| Formula | Symmetry | System | Method | Remark | Result |
|---|---|---|---|---|---|
| monoclinic ZrO2 | P21/c | Mg on Zr's site, charge -1, spin 1/2, about C1 symmetry, nucleus: O with 3 Zr at 2.05 to 2.20 Å, 2.71 Å from the atom with the most spin | PBEsol on HSE06 geometries | this charge is never the stable one | ¹⁷O A_iso -7.55 MHz; oxygen-17 anisotropic hyperfine constant b, defined by A∥ = a + 2b -12.5 MHz; local spin population from Voronoi analysis 0.080 electrons |
| α-cristobalite SiO2(101) with 4.9 single silanols per nm² | - | band of the bend of OH bonded to Hf and Si (one mode per cell) at the reacting site before the step O-HfCl3* + H2S → O-HfCl2(SH)* + HCl (earlier: HfCl4 binds at O-H and loses Cl as HCl), 1.6 nm² cell | rev-vdW-DF2 | not checked against measurements | infrared band strength per cell for out-of-plane polarisation 83 km/mol |